Computed values

interstitial N in the subsurface of Al-terminated NiAl(100), nitrogen overlayer of 10.6 atoms/nm² (7 per cell), most loosely bound atom at its most stable interstitial site 2.15–4.3 Å deep, others left adsorbed | rev-vdW-DF2 | frequency ν of the softest of the three localized N modes with the host held fixed 456 cm⁻¹ | N vibrational frequency (second highest of three modes, frozen lattice) 477 cm⁻¹ | vibrational wavenumber of N in the frozen host (highest of its three modes) 539 cm⁻¹